[rVV10] C2N2H5Cl (#36), atomically thin sheet, 2-layer-thick film (remark: doubtful): electron affinity χ = 3.5 eV